Simulation summary

According to SOGGA, La<sub>3</sub>PbRu (space group No. 221) has a formation energy of -0.35 eV/atom.
At the rVV10 level, C<sub>7</sub>H<sub>4</sub>NiO<sub>2</sub>S<sub>7</sub> (space group No. 15) (at 2 GPa) (remark: doubtful: two programs disagree under rVV10) shows a hole mass (harmonic mean over directions) of 4.222 m_e.
At the r²SCAN level, NbTaV<sub>5</sub> (space group No. 2) shows a lattice constant a of 5.364 Å, a lattice constant b of 6.855 Å, a lattice constant c of 6.913 Å, a density of 8.525 g/cm³, a mean distance to the nearest neighbour of 2.554 Å and a shortest distance from V to its first shell of neighbours of 2.503 Å.
At the RPA@r2SCAN level, CdGeIn<sub>2</sub>O<sub>5</sub> (space group No. 156) shows a formation energy of -1.30 eV/atom.
According to PET-OMat-S (machine-learned potential), SnCd3SeTe3 (space group Amm2) (+3% shear strain between [100] and [010]) has an energy relative to the unstrained cell of 0.957 meV/atom and a shear stress of 0.297 GPa.
According to GGA-PBEsol, GaH<sub>6</sub>La (space group No. 166) has a formation energy of -0.18 eV/atom.
At the rVV10 level, HfPtSe<sub>6</sub>Zr (space group No. 8) shows a calculated smallest direct gap of 0.678 eV.
According to M06-SX, CoCuO<sub>6</sub>Y<sub>2</sub> (space group No. 148) (remark: doubtful) has a largest spin moment on one atom of 1.032 μB.
According to G0W0+BSE, BaO<sub>6</sub>SbScSr (space group No. 146) has a binding energy of the lowest direct exciton of 0.599 eV and a refractive index at 589 nm with excitons of 1.991.
According to GGA-PBEsol, Al<sub>3</sub>Cu<sub>2</sub>IrSc<sub>3</sub> (space group No. 189) has a density of states within about 0.2 eV of the Fermi level of 0.946 states/eV per atom.
At the r²SCAN level, Co<sub>3</sub>Fe<sub>8</sub>Ni<sub>3</sub>Pt<sub>2</sub> (space group No. 38) shows a calculated band gap of 0.00 eV.
According to HSE, KPZn (space group No. 187) has an elastic constant C33 of 53.53 GPa, an elastic constant C44 of 14.18 GPa, a Poisson's ratio (Hill average) of 0.222, a longitudinal speed of sound in a polycrystal of 4.969 km/s, a transverse speed of sound in a polycrystal of 2.972 km/s and an elastic Debye temperature of 335.7 K.
According to HSEsol, AsInSeZn (space group No. 160) has a calculated smallest direct gap of 0.850 eV and a median energy of the optical transitions of 4.761 eV.
According to r2SCAN+rVV10, C<sub>16</sub>H<sub>4</sub>F<sub>10</sub>N<sub>4</sub> (space group No. 2) has an electron effective mass of 3.05 m_e.
At the PET-OMat-S (machine-learned potential) level, CoAgAl6 (space group R-3) shows a formation energy of 0.09 eV/atom.
Experimentally, Cu2GeS3 (high-temperature, F-43m) has a density of 4.45 g/cm³. According to r²SCAN, Cu2GeS3 (space group Cm) (Cm order) has a density of 4.428 g/cm³, a mean distance to the nearest neighbour of 2.239 Å, a lattice constant a of 6.533 Å, a lattice constant b of 11.23 Å, a lattice constant c of 6.432 Å and a β of the conventional cell of 109.8 °.